Computed values

formula & space group & system & method & result \\
\hline
monoclinic OTa3V & Cm & - & r2SCAN meta-GGA & formation energy -0.83 eV per atom \\
monoclinic Fe5MnSi4(010) slab & C2/m & - & r2SCAN meta-GGA & surface energy σ 2.04 J/m² \\
monoclinic Cl4NaOTa & C2 & - & r²SCAN+rVV10 & ρ_calc 3.86 g/cm3; energy above the convex hull of competing phases 14 meV atom⁻¹; atomization energy per atom 4.60 eV per atom \\
orthorhombic Co3CsO6 & Cmcm & - & r2SCAN meta-GGA & formation energy -1.38 eV per atom \\
orthorhombic CsO2Sc & Pbca & - & r2SCAN meta-GGA & bulk modulus 48 GPa \\
Mn2Co2Al & I4/mmm & (105) surface & r2SCAN meta-GGA & surface energy σ 2.16 J/m² \\
tetragonal GaSbTi & P4/nmm & - & r2SCAN meta-GGA & formation energy -0.34 eV per atom \\
HgBe3I6 & R-3 & - & r²SCAN+rVV10 & bulk modulus 11 GPa \\
tetragonal Nb5Te4 & I4/m & - & r²SCAN+rVV10 & ρ_calc 8.22 g/cm3; atomization energy per atom 5.34 eV per atom; D(E_F) 0.561 per eV per atom \\
monoclinic vanadium pentoxide (V2O5) & C2/m & - & r²SCAN+D4 & mean specific surface energy of the Wulff polyhedron 0.30 J/m²; percentage of total facet area from the dominant form in the equilibrium morphology 47 %; Wulff shape flatness 1.43; elongation of the Wulff shape 2; Wadell sphericity of the Wulff polyhedron 0.77; formation energy of a 5 nm nanoparticle -2.419 eV per atom \\
Heusler-type trimanganese silicide & - & - & r2SCAN meta-GGA & total magnetic moment per atom 0.25 Bohr magnetons per atom \\
monoclinic Cu5GaO23RuV6 & P2_1 & - & r²SCAN+U+rVV10 & shear modulus of elasticity 45 GPa; elastic modulus 117 GPa \\
rhombohedral LuN2Sc & R-3m & - & r2SCAN meta-GGA & atomic volume 12.3 Å³/atom \\
orthorhombic GeIrSn2 & Cmce & - & r2SCAN meta-GGA & total magnetic moment per atom 0.00 Bohr magnetons per atom \\
orthorhombic InKO2 & Pbca & - & r2SCAN meta-GGA & bulk modulus 41 GPa \\
rhombohedral Hf3O(21-31) slab & R-3c & - & r2SCAN meta-GGA & surface energy σ 2.18 J/m² \\